Simulation summary

[PBE+D3(BJ)-ATM+SOC] HfSiSe (space group P4/nmm), +2% biaxial strain in the (001) plane: softest optical mode frequency at q = 0 (negative if unstable) = 89.44 cm⁻¹
[PET-OMat-S (machine-learned potential)] Cd7ZnTe8 (space group P3m1): softest optical mode frequency at q = 0 (negative if unstable) = 14.81 cm⁻¹
[r2SCAN+D3(BJ)] rutile SnO2 (space group P42/mnm), +2.4% biaxial strain in the (110) plane, other dimensions held: softest optical mode frequency at q = 0 (negative if unstable) = 141.9 cm⁻¹
[MACE-MPA-0 (machine-learned potential)] hexagonal Ge₃Hf₃N₈ (space group P-6): softest optical mode frequency at q = 0 (negative if unstable) = -114.6 cm⁻¹